Computed values

vdW-DF-cx run on rhombohedral perovskite CsGeI3 finished: depth of the polar well = 3.0 meV per atom, barrier to reversing the polarisation = 3.0 meV per atom
r2SCAN, an upper bound run on Li3CuBr3Cl (P3m1) finished: depth of the polar well = 34.4 meV per atom, barrier to reversing the polarisation = 34.4 meV per atom
r2SCAN+rVV10, an upper bound run on Ge7Sb2Se10 (R-3m) finished: depth of the polar well = 0.0 meV per atom, barrier to reversing the polarisation = 0.0 meV per atom
r2SCAN+rVV10, an upper bound run on Rb6ZnS4 (P6_3mc) finished: depth of the polar well = 57.6 meV per atom, barrier to reversing the polarisation = 57.6 meV per atom
r2SCAN, an upper bound run on Na2TiMo3O12 (R3) finished: depth of the polar well = 42.8 meV per atom, barrier to reversing the polarisation = 42.8 meV per atom
r2SCAN+U run on cubic Rb2KFeF6 finished: depth of the polar well = 0.0 meV per atom, barrier to reversing the polarisation = 0.0 meV per atom
r2SCAN+rVV10, an upper bound run on Rb4Au3Se3Br (P-6m2) finished: depth of the polar well = 0.0 meV per atom, barrier to reversing the polarisation = 0.0 meV per atom
r2SCAN+rVV10 run on MoO3·H2O (C2) finished: depth of the polar well = 4.4 meV per atom, barrier to reversing the polarisation = 4.4 meV per atom
r2SCAN+D4 run on Cd5O4(OH)2 (P-3m1) finished: depth of the polar well = 0.0 meV per atom, barrier to reversing the polarisation = 0.0 meV per atom
r2SCAN, an upper bound run on SrAl2O4 (P6_3) finished: depth of the polar well = 3.0 meV per atom, barrier to reversing the polarisation = 3.0 meV per atom
r2SCAN, an upper bound run on LiTaSiO5 (Cc) finished: depth of the polar well = -4.9 meV per atom, barrier to reversing the polarisation = 5.8 meV per atom
r2SCAN+rVV10 run on monoclinic RbH2PO4 (P2_1/m) finished: depth of the polar well = 0.0 meV per atom, barrier to reversing the polarisation = 0.0 meV per atom
r2SCAN+rVV10 run on W2O3SBr4 (Cm) finished: depth of the polar well = 49.1 meV per atom
r2SCAN, an upper bound run on DySbOS2 (Pmn2_1) finished: depth of the polar well = 8.2 meV per atom
DFT (r2SCAN) run on BiBO3 (R3m) finished: depth of the polar well = 0.6 meV per atom, barrier to reversing the polarisation = 9.7 meV per atom
r2SCAN, an upper bound run on AlGeF5 (P21) finished: depth of the polar well = -2.9 meV per atom, barrier to reversing the polarisation = 50.7 meV per atom